Simulation summary

SCAN predicts that B11 TiAu (+0.8% uniaxial strain along [001]) has a calculated band-gap energy of 0.00 eV.